Computed values

Ta2Nb4AsP5 in Cm | PET-MAD-S 1.6 (machine-learned potential) | volume: 16 Å³ per atom
orthorhombic Cu2NiCo in Pmm2, no. 25 | DFT-LDA | magnetic moment: 0.5 μB per atom